Calculated properties

SevenNet-0 (machine-learned potential) gives LiCd2InS4 (I-42m) a mean atomic volume of 24.8 Å³/atom.

DFT-PBEsol gives MgZrPd2 (No. 225) a calculated bandgap of 0.00 eV.

DFT-PBEsol gives Mo2In3Sb (No. 42) a B0 of 105 GPa.

LC-ωPBE predicts that ordered MgScMo0.5W0.5O4 (No. 12) (+1.5% uniaxial strain parallel to [010]) (remark: not the ground state) has a calculated min. direct gap of 7.722 eV, a largest local magnetic moment (spin contribution) of 1.897 μ_B, an E(ε) − E(0) of 1.827 meV per atom and a σ_uniaxial (tensile > 0) of 3.245 GPa.

DFT-r2SCAN gives OsIr3 (No. 65) a calculated bandgap of 0.00 eV.

DFT-r2SCAN gives RuNiCuAl2 (No. 107) (-1.2% uniaxial strain parallel to [110]) a mean strain normal to the load axis of 0.331 %.

DFT-PBEsol gives HfTi2V6Mn3 (No. 71) a N(E) within ~0.4 eV of EF of 1.032 states/eV per atom, an arithmetic mean of the Voigt and Reuss shear moduli of 54.12 GPa, a Young's modulus E in the Hill approximation of 148.3 GPa, a Γ-point frequency of the computational cell's topmost phonon branch of 308.6 cm^-1, an E_mix (ref. TiV2Mn and HfV2Mn, both Immm) of 3.856 meV per atom and a polycrystalline Poisson's ratio ν (Hill average) of 0.370.

rVV10 predicts that Pd2AgAs (Fm-3m) has a N(E) within ~0.2 eV of EF of 0.468 states/eV per atom and an average Fermi velocity of 5.878 10⁵ m/s.